DFT results

β-Li3AsO4(230)
functional: r2SCAN
E_surf: 0.6 J/m2

InSn2As in #59
functional: r²SCAN+rVV10
density: 5.60 g/cm³
E_hull (compound itself excluded from the hull): 78 meV atom⁻¹
E_coh per atom: 3.26 eV/atom
density of states at the Fermi level: 0.04 per eV per atom

Cs2BaBr4 in I-42d
functional: r2SCAN
volume: 40 Å³/atom

Si4C4HF in #156
functional: r2SCAN
density: 2.85 g/cm³
E_hull (compound itself excluded from the hull): 6 meV atom⁻¹
E_coh per atom: 5.91 eV/atom